According to r2SCAN+rVV10, the copper zirconium chloride Cu2ZrCl6 in C2 has a formation energy of -1.5 eV per atom.